Simulation summary

orthorhombic Ni1 Sn2 Y1 (space group Cmcm, No. 63)
functional: revTPSS
electronic density of states near the Fermi level (within about 0.2 eV): 0.424 states/eV per atom

monoclinic Ge3 Ti2 Zr2 (space group C2/m, No. 12)
functional: DFT-PBEsol
E_f: -0.4 eV/atom